Calculated properties

KCuAsCl6 [C2, #5] was studied in r2SCAN+rVV10 shifted to the HSE06 gap, where its refractive index at long wavelengths equals 1.92, its electronic permittivity equals 3.69, its refractive index at 589 nm equals 2.01, its birefringence at long wavelengths equals 0.077, its birefringence at 589 nm equals 0.105 and its onset of direct absorption at 1 per μm equals 2.39 eV. TaVCo2Sn2 [Pm] was studied in r2SCAN shifted to the HSE06 gap, where its refractive index at long wavelengths equals 4.63, its electronic permittivity equals 21.4, its refractive index at 589 nm equals 7.10, its birefringence at long wavelengths equals 0.024, its birefringence at 589 nm equals 0.359 and its onset of direct absorption at 1 per μm equals 1.62 eV. Within r2SCAN shifted to the HSE06 gap, double perovskite Sr2ScReO6 is found to have a refractive index at long wavelengths of 2.83, an electronic permittivity of 8.02, a refractive index at 589 nm of 1.37, a birefringence at long wavelengths of 0.699, a birefringence at 589 nm of 2.046 and an onset of direct absorption at 1 per μm of 1.35 eV. RbK2CuF6 [P21/c, #14] was studied in r2SCAN shifted to the HSE06 gap, where its refractive index at long wavelengths equals 1.48, its electronic permittivity equals 2.20, its refractive index at 589 nm equals 1.50, its birefringence at long wavelengths equals 0.008, its birefringence at 589 nm equals 0.009 and its Abbe number equals 32. Within r2SCAN+rVV10 shifted to the HSE06 gap, Li2TlBiBr6 [R-3] is found to have a refractive index at long wavelengths of 2.05, an electronic permittivity of 4.20, a refractive index at 589 nm of 2.15, a birefringence at long wavelengths of 0.015, a birefringence at 589 nm of 0.020 and a Abbe number of 13. Within r2SCAN shifted to the HSE06 gap, Ba2CdReO6 [Fm-3m, #225] is found to have a refractive index at long wavelengths of 2.88, an electronic permittivity of 8.28, an onset of direct absorption at 1 per μm of 1.41 eV, a computed onset above band gap of 0.03 eV, an onset of direct absorption at 10 per μm of 1.41 eV and an efficiency of an ideal solar cell 0.5 μm thick by direct absorption of 20.0 %. Within r2SCAN+rVV10 shifted to the HSE06 gap, Na2TlPaTe4 [P2/m] is found to have a refractive index at long wavelengths of 2.86, an electronic permittivity of 8.17, a refractive index at 589 nm of 3.45, a birefringence at long wavelengths of 0.434, a birefringence at 589 nm of 0.764 and an onset of direct absorption at 1 per μm of 1.54 eV. Within r2SCAN shifted to the HSE06 gap, RhSnF6 [P-1, #2] is found to have a refractive index at long wavelengths of 1.61, an electronic permittivity of 2.58, a refractive index at 589 nm of 1.64, a birefringence at long wavelengths of 0.054, a birefringence at 589 nm of 0.079 and a Abbe number of 17. Pb3O5 [Cmce] was studied in r2SCAN shifted to the HSE06 gap, where its refractive index at long wavelengths equals 2.47, its electronic permittivity equals 6.08, its refractive index at 589 nm equals 2.82, its birefringence at long wavelengths equals 0.011, its birefringence at 589 nm equals 0.092 and its onset of direct absorption at 1 per μm equals 2.21 eV. Within r2SCAN+rVV10 shifted to the HSE06 gap, C6H12N2O8 [P21/c, #14] is found to have a refractive index at long wavelengths of 1.55, an electronic permittivity of 2.40, a refractive index at 589 nm of 1.56, a birefringence at long wavelengths of 0.078, a birefringence at 589 nm of 0.082 and a Abbe number of 60. Within r2SCAN+rVV10 shifted to the HSE06 gap, CuBe2GaTe4 [I-42m, #121] is found to have a refractive index at long wavelengths of 2.85, an electronic permittivity of 8.10, a refractive index at 589 nm of 3.19, a birefringence at long wavelengths of 0.003, a birefringence at 589 nm of 0.043 and an onset of direct absorption at 1 per μm of 2.36 eV. Within r2SCAN shifted to the HSE06 gap, RbLiTb2S4 [Cmcm, #63] is found to have a refractive index at long wavelengths of 2.23, an electronic permittivity of 4.96, a refractive index at 589 nm of 2.34, a birefringence at long wavelengths of 0.051, a birefringence at 589 nm of 0.068 and a Abbe number of 14.